Simulation summary

DFT-PBEsol predicts that Ni substituting for Pd in C15 CaPd2 (Fd-3m) (1 in 16) has a mean density of states in a window of roughly ±0.4 eV centred on E_F of 0.541 states/eV per atom. DFT-PBEsol predicts that a substitutional Ga impurity at the Si site (site 3 of 4) in orthorhombic HfTiSi₄ (Amm2) (12.5% Ga doping) has a mean density of states in a window of roughly ±0.4 eV centred on E_F of 0.247 states/eV per atom. DFT (r2SCAN) predicts that a substitutional Na impurity at the Hf site in hexagonal Hf₂TaNbN₄ (P6̄m2) (site fraction 1/8) has a mean density of states in a window of roughly ±0.4 eV centred on E_F of 0.282 states/eV per atom. DFT-PBE gives a substitutional Ni impurity at the Fe site in tetragonal BaFeCoAs₂ (I4̄m2) (site fraction 1/5) (remark: doubtful: the average over energy may be far from the value at the Fermi level itself, and can even change the other way) a mean density of states in a window of roughly ±0.4 eV centred on E_F of 0.750 states/eV per atom.